First-principles data

Within rev-vdW-DF2//r2SCAN+rVV10, the reaction O-Hf(NEtMe)3* + MeOH → O-Hf(NEtMe)2(OMe)* + HNEtMe (co-reactant's ligand exchange; following O-H* + Hf(NEtMe)4 → O-Hf(NEtMe)3* + HNEtMe; the grafted Hf is bonded to one O and one OH of the surface) on α-cristobalite SiO2(101) with 4.9 single silanols per nm² (1.63 nm² cell) (remark: r2SCAN+rVV10 missed its lab check on barriers; a barrierless path may exist) is found to have an activation energy from the adsorbed state of 0.22 eV, a transition-state energy relative to the separated reactants of -0.60 eV, a ΔE‡_rev (adsorbed products) of 0.37 eV and an energetic span of the reaction path, desorption included (largest rise from any state to a later one) of 0.58 eV.